Calculated properties

According to transition-state theory on r2SCAN+rVV10 (no better than guessing on published processes), the initial uptake of tricarbonyl(trimethylenemethane)ruthenium after the inhibitor (dimethylamino)trimethylsilane (100 Pa; a layer with a one-molecule gap in each cell wherever it stays) on a-WO3 (4.1 OH/nm², model of W native oxide) vs. a-SiO2 (4.1 OH/nm²) (at 10 Pa precursor) (remark: this method missed its lab check on sticking probabilities; first steps on ideal surfaces, not a film's selectivity; one patch of a glass that a learned potential made; the limits are for a further step that takes 1 s or no time; the reference surface relaxed to a lower form; the slab has a lower form; this approach missed its lab check on selectivity; uptake on SiO2 is rough; uptake on oxidised W is rough) has a lower limit of log10 of the uptake rate on oxidised W over that on SiO2 (250 °C) of 1.6 and a upper limit of log10 of the uptake rate on oxidised W over that on SiO2 (250 °C) of 3.4.